DFT results

Compound  Case  Functional  Remark  Mean ICOHP of the intact back bonds to Cu, O before the modification (lifted surface Cu bonded to 1 Br of the added atoms) [eV]  Mean ICOHP of the intact back bonds to Cu, O after the modification (lifted surface Cu bonded to 1 Br of the added atoms) [eV]
initially bare Cu₂O(111) surface at HBr coverage of 0.8 nm⁻²  1.24 nm² surface cell  r²SCAN+rVV10  a rebuilt layer, which a real surface needn't reach; from a provisional projection; its electronic state is in doubt  -2.32  -1.52